First-principles data

crystal  symmetry  system  functional  density of states within about 0.4 eV of the Fermi level [states/eV per atom]
Hf3Zr2C4N  R-3m  P substituting for N, 1 in 4  DFT (PBEsol)  0.180